With DFT (PBEsol), we obtain for the (010) surface of orthorhombic NiGe in Pnma (5.1 Å film) a density of electronic states g(E) within roughly 0.4 eV on either side of the Fermi level of 0.529 states/eV per atom.
Calculations on the neutral Cu interstitial in 1T-TiS2 in P-3m1, No. 164 (supercell of 27 atoms) with DFT-LDA (remark: doubtful) yield a density of electronic states g(E) within roughly 0.4 eV on either side of the Fermi level of 0.283 states/eV per atom.
With DFT (PBEsol), we obtain for ZrZn2Al in P4/mmm, No. 123 a density of electronic states g(E) within roughly 0.4 eV on either side of the Fermi level of 0.344 states/eV per atom.
Calculations on Ba2TiTaO6 in P4/mmm, No. 123 with r2SCAN meta-GGA yield a density of electronic states g(E) within roughly 0.4 eV on either side of the Fermi level of 0.235 states/eV per atom.
With r2SCAN meta-GGA, we obtain for RuCuAl2 in P4/mmm a density of electronic states g(E) within roughly 0.4 eV on either side of the Fermi level of 0.283 states/eV per atom.
Calculations on ordered Sn0.4Si0.6 in R3m, No. 160 with AM05 yield a density of electronic states g(E) within roughly 0.4 eV on either side of the Fermi level of 0.050 states/eV per atom.
Calculations on Ag substituting for Pd in Pd2Al3 in C2/m (under -1.5% of biaxial strain in the (11-20) plane, 1 in 12) with DFT (PBEsol) yield a density of electronic states g(E) within roughly 0.4 eV on either side of the Fermi level of 0.242 states/eV per atom.
With TPSS, we obtain for NbSi2 in P3212, No. 153 (remark: doubtful: the average over energy may be far from the value at the Fermi level itself, and can even change the other way) a density of electronic states g(E) within roughly 0.4 eV on either side of the Fermi level of 0.319 states/eV per atom.
Calculations on CrTaO4 in Cmmm, No. 65 with DFT (PBE) yield a density of electronic states g(E) within roughly 0.4 eV on either side of the Fermi level of 0.087 states/eV per atom, a spin polarization near EF of 88.87 % and a maximum site-projected spin moment of 3.012 μB.
With r²SCAN+rVV10, we obtain for neutral Ge on the Ni site (next to 4 Ge, 4 Pt and 2 Si) in ordered PtNiSi0.5Ge1.5 in Pm, No. 6 (supercell of 32 atoms) a density of electronic states g(E) within roughly 0.4 eV on either side of the Fermi level of 0.344 states/eV per atom.
With DFT (PBE), we obtain for Si4GeC3 in P-43m, No. 215 (remark: doubtful) a density of electronic states g(E) within roughly 0.4 eV on either side of the Fermi level of 0.125 states/eV per atom.
Calculations on Se-site Te in NbSSe in P-6m2, No. 187 (1 in every 8 substituted) with DFT-LDA (remark: doubtful) yield a density of electronic states g(E) within roughly 0.4 eV on either side of the Fermi level of 0.723 states/eV per atom.